DFT results

crystal; symmetry; case; functional; result
In2GaAl2P5; R3m; -; r2SCAN; formation energy per atom -0.52 eV/atom
LaNi4Cu; P-6m2; +1.5% uniaxial strain along [0001], other dimensions held; LDA; "electronic density of states near the Fermi level (within about 0.2 eV) 1.010 states/eV per atom; maximum local spin moment 0.000 Bohr magnetons"
Pb₃SiGe₄; P3m1, #156; -0.75% axial strain in the [11̄00] direction; MACE-MPA-0 (machine-learned potential); "strain energy per atom 0.255 meV/atom; σ_uniaxial (tensile > 0) -0.370 GPa"
ordered Sn₀.₅Si₀.₅C; P3m1, #156; P3m1 site ordering, fraction of unlike pairs = 12%; PET-OMAD-S+D3(BJ) (machine-learned potential); formation energy per atom 0.37 eV/atom